Calculated properties

* Ba<sub>2</sub>SrTi<sub>3</sub>O<sub>9</sub> (No. 65): r²SCAN formation energy per atom -3.5 eV/atom